Computed values

1. solid Fe(C9H14P)(C5H5) (C9H14P has SMILES CC(C)(C)[PH+]=C1C=CC=C1), molecules packed in space group P212121, Z(primitive) = 4: rev-vdW-DF2 (remark: this method missed its lab check on differences between like compounds; probably too high, as the crystal has no thermal expansion or disorder) S$_{gas}$ − S$_{solid}$ at 298 K and 1 bar 227 J/(mol K)
2. crystalline V(acac)3, molecular crystal, space group P21/c: rev-vdW-DF2 (remark: this method missed its lab check on differences between like compounds; probably too high, as the crystal has no thermal expansion or disorder; the crystal's vibrations may need more k-points) S$_{gas}$ − S$_{solid}$ at 298 K and 1 bar 273 J/(mol K)